Computed values

According to LAK on r²SCAN geometries, an In atom (bonded to 6 O; 2.94 Å from the defect) at interstitial H (charge +1; as a hydroxyl; nearest metals Ga at 2.4 Å, In at 2.6 Å, In at 2.7 Å, In at 2.9 Å and In at 3.0 Å) in amorphous In-Ga-Zn oxide (In:Ga:Zn = 1:2:1) (remark: such values missed their lab check, which had only other elements; a learned potential made the glass) has a nuclear quadrupole interaction constant C_Q(¹¹⁵In) of -112 MHz.
According to DFT-r2SCAN, an In atom (bonded to 4 O and 1 H; to 6 O without the defect; 2.00 Å from the defect) at an O vacancy holding one H (charge -1; as H on metal; the missing O was bonded to 4 In; nearest metals In at 1.7 Å, In at 2.2 Å, In at 2.3 Å, In at 2.6 Å and In at 3.7 Å) in amorphous In-Ga-Zn oxide (In:Ga:Zn = 5:1:6) (remark: such values missed their lab check, which had only other elements; a learned potential made the glass; it may ionize in a larger cell; metals trap two of the electrons, and in HSE06 such forms are almost never as stable as charge +1) has a nuclear quadrupole interaction constant C_Q(¹¹⁵In) of -287 MHz and a η (EFG) of 0.75.
At the DFT-r2SCAN level, an In atom (bonded to 5 O; 2.74 Å from the defect) at an O vacancy holding two H (charge +2; as one H on metal and a hydroxyl; the missing O was bonded to 2 In and 1 Zn; nearest metals In at 2.1 Å, In at 2.1 Å, Zn at 2.6 Å, Zn at 3.6 Å and Zn at 3.6 Å) in low-density a-InGaZnO4 (ρ = 5.53 g/cm³) (remark: such values missed their lab check, which had only other elements; a learned potential made the glass; the sign means little, as η is near 1) shows a nuclear quadrupole interaction constant C_Q(¹¹⁵In) of 140 MHz and a η (EFG) of 0.91.
At the LAK on r²SCAN geometries level, an In atom (bonded to 6 O; 2.53 Å from the defect) at an O vacancy holding two H (charge +2; as one H on metal and a hydroxyl; the missing O was bonded to 2 In and 1 Ga; nearest metals Ga at 1.8 Å, In at 2.2 Å, In at 2.4 Å, Ga at 3.4 Å and Zn at 3.5 Å) in amorphous 3:1:2 indium-gallium-zinc oxide (remark: such values missed their lab check, which had only other elements; a learned potential made the glass) shows a nuclear quadrupole interaction constant C_Q(¹¹⁵In) of 191 MHz.
At the DFT-r2SCAN level, an In atom (with a share of the trapped electrons; neighbours O at 2.08, 2.15 and 2.20 Å; nearest metal Ga at 2.75 Å; 1.77 Å from the defect) at an O vacancy (charge 0; the missing O was bonded to 1 In and 3 Ga; nearest metals In at 1.8 Å, Ga at 2.0 Å, Ga at 2.3 Å, Ga at 2.3 Å and Zn at 3.5 Å) in amorphous In-Ga-Zn oxide (In:Ga:Zn = 2:3:1) (remark: such values missed their lab check, which had only other elements; a learned potential made the glass) shows a nuclear quadrupole interaction constant C_Q(¹¹⁵In) of -281 MHz and a η (EFG) of 0.73.
According to HSE06 on r²SCAN geometries, an In atom (bonded to 5 O at 2.08 to 2.22 Å) in amorphous In-Ga oxide (In:Ga = 3:1) (defect-free, quenched sample 1) (remark: such values missed their lab check, which had only other elements; a learned potential made the glass) has a nuclear quadrupole interaction constant C_Q(¹¹⁵In) of -272 MHz.
According to DFT-r2SCAN, an In atom (bonded to 5 O at 2.09 to 2.26 Å) in amorphous In2O3 (defect-free, quenched sample 4) (remark: such values missed their lab check, which had only other elements; a learned potential made the glass) has a nuclear quadrupole interaction constant C_Q(¹¹⁵In) of 152 MHz and a η (EFG) of 0.87.
At the DFT-r2SCAN level, an In atom (bonded to 6 O; to 5 O without the defect; 2.63 Å from the defect) at interstitial H (charge -1; as a hydroxyl; nearest metals Zn at 2.4 Å, In at 2.6 Å, In at 2.7 Å, In at 2.7 Å and In at 2.8 Å) in amorphous In-Ga-Zn oxide (In:Ga:Zn = 5:1:3) (remark: such values missed their lab check, which had only other elements; a learned potential made the glass; it may ionize in a larger cell; metals trap two of the electrons, and in HSE06 such forms are almost never as stable as charge +1) shows a nuclear quadrupole interaction constant C_Q(¹¹⁵In) of 122 MHz and a η (EFG) of 0.84.
According to DFT-r2SCAN, an In atom (bonded to 5 O at 2.05 to 2.26 Å) in amorphous 4:1:1 indium-gallium-zinc oxide (defect-free, quenched sample 2) (remark: such values missed their lab check, which had only other elements; a learned potential made the glass) has a nuclear quadrupole interaction constant C_Q(¹¹⁵In) of -356 MHz and a η (EFG) of 0.66.
At the HSE06 on r²SCAN geometries level, an In atom (bonded to 6 O at 2.13 to 2.46 Å) in amorphous 2:1:2 indium-gallium-zinc oxide (defect-free, quenched sample 1) (remark: such values missed their lab check, which had only other elements; a learned potential made the glass) shows a nuclear quadrupole interaction constant C_Q(¹¹⁵In) of 124 MHz.
At the LAK on r²SCAN geometries level, an In atom (bonded to 6 O; 3.59 Å from the defect) at interstitial H (charge -1; as H on metal; nearest metals Zn at 1.6 Å, Zn at 1.8 Å, In at 2.2 Å, Zn at 2.6 Å and Zn at 3.4 Å) in amorphous InZnO_x (In/Zn = 1/3) (remark: such values missed their lab check, which had only other elements; a learned potential made the glass; usually not the lowest form at this charge; includes a lasting rearrangement of the glass) shows a nuclear quadrupole interaction constant C_Q(¹¹⁵In) of 124 MHz.
At the DFT-r2SCAN level, an In atom (bonded to 6 O; 3.73 Å from the defect) at an O vacancy holding two H (charge +2; as one H on metal and a hydroxyl; the missing O was bonded to 2 In and 2 Ga; nearest metals Ga at 1.8 Å, Ga at 2.2 Å, In at 2.4 Å, In at 2.5 Å and Zn at 3.5 Å) in amorphous 4:2:3 indium-gallium-zinc oxide (remark: such values missed their lab check, which had only other elements; a learned potential made the glass) shows a nuclear quadrupole interaction constant C_Q(¹¹⁵In) of -111 MHz and a η (EFG) of 0.68.
At the DFT-r2SCAN level, an In atom (bonded to 5 O; 2.77 Å from the defect) at an O vacancy holding two H (charge 0; as two H on metals; the missing O was bonded to 4 In; nearest metals In at 2.1 Å, In at 2.2 Å, In at 2.7 Å, In at 3.0 Å and In at 3.5 Å) in amorphous InZnO_x (In/Zn = 2/1) (remark: such values missed their lab check, which had only other elements; a learned potential made the glass; the structure isn't a minimum in HSE06) shows a nuclear quadrupole interaction constant C_Q(¹¹⁵In) of 117 MHz and a η (EFG) of 0.62.
According to HSE06 on r²SCAN geometries, an In atom (bonded to 5 O; 3.32 Å from the defect) at an O vacancy holding one H (charge +1; as H on metal; the missing O was bonded to 1 In and 2 Ga; nearest metals Ga at 1.9 Å, Ga at 1.9 Å, In at 2.7 Å, Zn at 3.4 Å and In at 3.5 Å) in amorphous 1:3:2 indium-gallium-zinc oxide (remark: such values missed their lab check, which had only other elements; a learned potential made the glass) has a nuclear quadrupole interaction constant C_Q(¹¹⁵In) of -250 MHz.
According to LAK on r²SCAN geometries, an In atom (bonded to 6 O; 3.38 Å from the defect) at an O vacancy (charge +2; the missing O was bonded to 4 In; nearest metals In at 2.1 Å, In at 2.3 Å, In at 2.3 Å, In at 2.6 Å and Zn at 3.0 Å) in amorphous In-Zn oxide (In:Zn = 1:1) (remark: such values missed their lab check, which had only other elements; a learned potential made the glass) has a nuclear quadrupole interaction constant C_Q(¹¹⁵In) of 120 MHz.
At the DFT-r2SCAN level, an In atom (bonded to 4 O and 1 H; to 6 O without the defect; 1.83 Å from the defect) at interstitial H (charge -1; as H on metal; nearest metals Ga at 1.8 Å, In at 1.8 Å, In at 2.9 Å, Ga at 3.0 Å and Ga at 3.3 Å) in amorphous InGaO_x (In/Ga = 2/1) (remark: such values missed their lab check, which had only other elements; a learned potential made the glass; usually not the lowest form at this charge) shows a nuclear quadrupole interaction constant C_Q(¹¹⁵In) of -192 MHz and a η (EFG) of 0.72.